First-principles data

compound; symmetry; method; remark; highest zone-center phonon frequency [cm-1]
ordered CdS0.6Te0.4; No. 160; PET-MAD-S 1.6 (machine-learned potential); without LO-TO splitting; 288